{"formula": "electron-impact ion-pair formation from gas-phase IrH(CO)2 giving Ir(CO)2⁺ and H⁻", "xc": "B2GP-PLYP-D3(BJ)//ωB97X-D3(BJ)", "remark": "not checked against measurements; a ground state's spin is unsure", "thermochemical threshold at 0 K [eV]": 10.78}
{"formula": "gas-phase dissociative electron attachment e⁻ + NbO(OMe)2 → Nb(OMe)2 + O⁻", "xc": "ωB97M-V//ωB97X-D3(BJ)", "remark": "not checked against measurements", "thermochemical threshold at 0 K [eV]": 5.66}
{"formula": "gas-phase dissociative ionization e⁻ + SiH2(NMe2)2 → SiH2(NMe2)⁺ + NMe2 + 2 e⁻", "xc": "ωB97M-V//ωB97X-D3(BJ)", "remark": "not checked against measurements", "thermochemical threshold at 0 K [eV]": 10.18}
{"formula": "gas-phase dissociative electron attachment e⁻ + Ir(thd)(CO) → Ir(thd)⁻ + CO", "case": "thd: 2,2,6,6-tetramethyl-3,5-heptanedionato", "xc": "B2GP-PLYP-D3(BJ)//ωB97X-D3(BJ)", "remark": "not checked against measurements; a ground state's spin is unsure; spin-contaminated", "thermochemical threshold at 0 K [eV]": 2.68}
{"formula": "gas-phase dissociative electron attachment e⁻ + PHMe2 → PHMe + CH3⁻", "xc": "ωB97M-V//ωB97X-D3(BJ)", "remark": "not checked against measurements", "thermochemical threshold at 0 K [eV]": 3.06}
{"formula": "electron-impact cracking of CuO2 gas to CuO⁺ + O + 2e⁻", "xc": "B2GP-PLYP-D3(BJ)//ωB97X-D3(BJ)", "remark": "not checked against measurements; the double hybrid and the other functionals disagree; a ground state's spin is unsure", "thermochemical threshold at 0 K [eV]": 11.08}
{"formula": "the gas-phase ion-pair formation e⁻ + Mo(NtBu)2 → Mo(NtBu)⁻ + NtBu⁺ (rearranged) + e⁻", "xc": "B2GP-PLYP-D3(BJ)//ωB97X-D3(BJ)", "remark": "not checked against measurements; a ground state's spin is unsure; spin-contaminated", "thermochemical threshold at 0 K [eV]": 10.50}
{"formula": "dissociative ionization of gaseous AsCl2Br into AsCl2 + Br⁺ + 2 e⁻ by electron impact", "xc": "ωB97M-V//ωB97X-D3(BJ)", "remark": "not checked against measurements", "thermochemical threshold at 0 K [eV]": 14.19}